DFT results

crystal	symmetry	case	method	conduction-band effective mass [m0]
Sr2Lu2O5	P4/mmm	-	SOGGA	0.35
Cu2 H4 Rb1 Tl1	F-43m, no. 216	-	DFT (r2SCAN)	0.38
NaSeO2F	P21/m	-	mBJ	2.96
Al3 As3 In4 P4	R3m, no. 160	at a pressure of 1 GPa	DFT (r2SCAN)	0.11